{"compound": "Cu₅Ni₇", "space_group": "Pmm2, no. 25", "method": "r2SCAN", "density of electronic states g(E) within roughly 0.4 eV on either side of the Fermi level [states/eV per atom]": 0.887, "spin polarisation near the Fermi level [%]": -60.96, "max. atomic spin moment m_s [Bohr magnetons]": 0.665}
{"compound": "C₃Nb₄TaV", "space_group": "P3m1, no. 156", "system": "Ge on the C site (next to 3 Nb and 3 V), substituted fraction x = 1/12", "method": "r2SCAN+SOC", "density of electronic states g(E) within roughly 0.4 eV on either side of the Fermi level [states/eV per atom]": 0.524}